Calculated properties

CrVHf in Imma by r2SCAN → optical absorption per unit volume of a small spherical particle in water between 400 and 700 nm 12 μm²/μm³, optical absorption per unit volume of a small spherical particle in water between 700 and 1350 nm 3.3 μm²/μm³
BiAu2Ca in Fm-3m by r2SCAN → optical absorption per unit volume of a small spherical particle in water between 400 and 700 nm 22 μm²/μm³, optical absorption per unit volume of a small spherical particle in water between 700 and 1350 nm 4.4 μm²/μm³
Sn3Pd2Ca2 in C2/m by r2SCAN → optical absorption per unit volume of a small spherical particle in water between 400 and 700 nm 21 μm²/μm³, optical absorption per unit volume of a small spherical particle in water between 700 and 1350 nm 6.5 μm²/μm³
9R Na by r2SCAN → optical absorption per unit volume of a small spherical particle in water between 400 and 700 nm 193 μm²/μm³, optical absorption per unit volume of a small spherical particle in water between 700 and 1350 nm 1.1 μm²/μm³
BaSr2LaSe4 in P2/m by r²SCAN+rVV10 → optical absorption per unit volume of a small spherical particle in water between 400 and 700 nm 1.7 μm²/μm³, optical absorption per unit volume of a small spherical particle in water between 700 and 1350 nm 19 μm²/μm³
CuSc4C2Sb in P-6m2 by r2SCAN → optical absorption per unit volume of a small spherical particle in water between 400 and 700 nm 17 μm²/μm³, optical absorption per unit volume of a small spherical particle in water between 700 and 1350 nm 6.9 μm²/μm³
Ga4Pt2PdBa in R-3m by r2SCAN → optical absorption per unit volume of a small spherical particle in water between 400 and 700 nm 27 μm²/μm³, optical absorption per unit volume of a small spherical particle in water between 700 and 1350 nm 4.3 μm²/μm³
Al2Ni7Sc3 in R-3m by r2SCAN → optical absorption per unit volume of a small spherical particle in water between 400 and 700 nm 19 μm²/μm³, optical absorption per unit volume of a small spherical particle in water between 700 and 1350 nm 3.9 μm²/μm³
GaZn3Pt4Y2 in P-4m2 by r2SCAN → optical absorption per unit volume of a small spherical particle in water between 400 and 700 nm 24 μm²/μm³, optical absorption per unit volume of a small spherical particle in water between 700 and 1350 nm 4.7 μm²/μm³
ZrAgKTeSe2 in P2_1/m by r²SCAN+rVV10 → optical absorption per unit volume of a small spherical particle in water between 400 and 700 nm 9.2 μm²/μm³, optical absorption per unit volume of a small spherical particle in water between 700 and 1350 nm 1.1 μm²/μm³
PtNi4Sc in F-43m by r2SCAN → optical absorption per unit volume of a small spherical particle in water between 400 and 700 nm 16 μm²/μm³, optical absorption per unit volume of a small spherical particle in water between 700 and 1350 nm 3.6 μm²/μm³
Ba2PtGe in Amm2 by r2SCAN → optical absorption per unit volume of a small spherical particle in water between 400 and 700 nm 16 μm²/μm³, optical absorption per unit volume of a small spherical particle in water between 700 and 1350 nm 6.6 μm²/μm³